DFT results

Compound; Symmetry; Functional; net magnetic moment μ [μB per atom]
TiCoCu; I4mm; r²SCAN; 0.23